formula  space group  case  functional  remark  result
(101)-oriented alpha-cristobalite SiO2 with 4.9 Q3 Si-OH surface sites per nm²  -  band of the bend of OH bonded to La (one mode per cell) at the reacting site before the step La-O-H* + HfCl4 → La-O-HfCl3* + HCl (earlier: LaCp3 binds at O-H and loses Cp as CpH, then H2O replaces the grafted group's Cp with OH, releasing CpH (twice)), simulation cell of 1.6 nm²  rev-vdW-DF2  such values missed their lab check in r2SCAN+rVV10; other bonds also changed, which the equation doesn't show; less sure, as it couples to atoms that were held  ν̃_harm 334 cm-1
4H-SiC(0001), with one OH on each top Si atom  -  gain peak (mostly the antisymmetric C-H stretch of CH3 bonded to N; the 2nd highest in wavenumber of 3 such) in the infrared difference spectrum (after less before, reacting groups only, field normal to the surface, 20 cm-1 line width) of the step O-H* + Hf(NMe2)4 → O-Hf(NMe2)3* + HNMe2, 1.0 nm² cell  r²SCAN+rVV10  an idealized termination; the product may have lower forms  ν̃_harm 2995 cm-1
A-La2O3  -  defect pair of interstitial hydrogen and zirconium at the lanthanum position, charge +2, C1 symmetry, local vibrational mode: the 3rd highest of 3 found about its light atoms, a bend or wag of H across its bond to O  PBEsol at r²SCAN's lattice  the structure may be metastable in r2SCAN; further local modes may be missing  ν_harm 955 cm-1
bare Si0.5Ge0.5(001)-2×1  -  band of the Si-H stretch of SiH bonded to two Ge and Si (one mode per cell) at the reacting site after the step Si2H6(g) → Si2H5* + H* (at the two atoms of one dimer (bare Si and bare Si)), simulation cell of 2.5 nm²  rev-vdW-DF2  the product may have lower forms  ν̃_harm 2069 cm-1
2H-WS2  P63/mmc  C on S's site next to N on S's site, 2H polytype, at the measured lattice, charge -1, C3v symmetry, local vibrational mode: the highest of 4, 2-fold degenerate  RPBE  -  ν_harm 738 cm-1
wurtzite ZnO  -  defect pair of silicon at the zinc position and silver at the zinc position, charge +1, C1 symmetry, local vibrational mode: the 3rd highest of 5  HSE06 at r²SCAN's lattice  its lab check passed, but had no case like this  ν_harm 833 cm-1
amorphous InGaZnO4 with 6.9 OH per nm²  -  band of the bend of OH bonded to Ga and In (the lower in wavenumber of 2 such; one mode per cell) at the reacting site after the step O-ZrCl3* + H2O → O-ZrCl2(OH)* + HCl (earlier: ZrCl4 binds at O-H and loses Cl as HCl), 1.2 nm² cell  r²SCAN+rVV10  such values missed their lab check in r2SCAN+rVV10; one small patch, and a learned potential made the glass; other bonds also changed, which the equation doesn't show; the product may have lower forms  ν̃_harm 832 cm-1; harmonic wavenumber after deuteration (H → D) 598 cm-1
α-Al2O3(0001) (hydroxylated, bridging OH: 15.3 nm⁻²)  -  band of the O-H stretch of hydrogen-bonded OH bonded to three Al (one mode per cell) at the reacting site after the step O-SiMe3* + AlMe3 → O-AlMe2* + SiMe4 (earlier: SiMe3(NMe2) binds at O-H and loses NMe2 as HNMe2), simulation cell of 1.4 nm²  rev-vdW-DF2  such values missed their lab check in r2SCAN+rVV10; the product may have lower forms  ν̃_harm 3094 cm-1